| Compound | Symmetry | Functional | Result |
|---|---|---|---|
| Sr2TiRuO6 | Fm-3m | HSE06 | D(E) averaged from about 0.4 eV below to about 0.4 eV above EF 0.168 states/eV per atom; electron spin polarization in an energy window around EF -100 %; largest local spin magnetic moment μ_spin 1.298 μB |
| Pd6Ag5Bi | Cmmm | v2-sregTM | D(E) averaged from about 0.4 eV below to about 0.4 eV above EF 0.332 states/eV per atom |